Computed values

When Zr3WN4 (#187) is calculated with r2SCAN meta-GGA, the energy of formation is -1.43 eV/atom.
When SrPbPI (#25) is calculated with GLLB-SC (remark: doubtful), the mean electron mass is 0.88 m_e.
When a 2D form of ordered WSe1.5S0.5 (+1.2% biaxial strain in its plane) is calculated with DFT (PBEsol), the mean electron mass is 0.32 m_e.
When a sheet of Sn3Se5S is calculated with DFT (PBE), the hole mass (harmonic mean over directions) is 0.410 m_e.
When Hf2V (P-3m1) (-1% biaxial strain in the (0001) plane) is calculated with r2SCAN meta-GGA, the density of states within about 0.2 eV of the Fermi level is 0.872 states/eV per atom.
When In2Ga3AlN6 (#156) is calculated with GFN1-xTB (tight binding), the volume is 14.2 Å³/atom.
We ran r2SCAN meta-GGA on Ge3Si8C (Cm) (-1.5% uniaxial strain along [100]) and found that its longest distance from C to its first shell of neighbours is 2.146 Å and its mean transverse strain is 0.369 %.
When cobalt diantimonide (#205) is calculated with MACE-MPA-0 (machine-learned potential), the lowest optical phonon at the zone centre (negative if imaginary) is 66.78 cm⁻¹.
When a sheet of ReSeTe is calculated with DFT (PBE) (remark: doubtful), the work function is 3.44 eV.
When a 2D form of bismuth telluride chloride (-0.8% uniaxial strain along a shortest lattice vector) is calculated with DFT (PBE) (remark: doubtful), the electron affinity is 3.91 eV.
When InAlO3 (R-3c) is calculated with MACE-MPA-0 (machine-learned potential), the shear modulus (Hill average) is 49.85 GPa, the Young's modulus (Hill average) is 136.6 GPa, the elastic constant C11 is 288.2 GPa, the elastic constant C12 is 233.2 GPa, the elastic constant C13 is 80.20 GPa and the elastic constant C33 is 262.4 GPa.
When Li2SrGa2 (#139) (+1% biaxial strain in the (001) plane) is calculated with PET-OMat-S (machine-learned potential), the volume is 22.7 Å³/atom.